DFT results

According to PET-MAD (a learned potential), P hopping along Si³⁺-O-Si⁴⁺ at a rough Si(001)/SiO2 interface (across 28: Si-O-Si 163°) with charge +1 has an E_f (relative to the atom in c-Si and the same-charge host) of 4.13 eV and an energy difference for the hop (final minus initial) of 0.393 eV.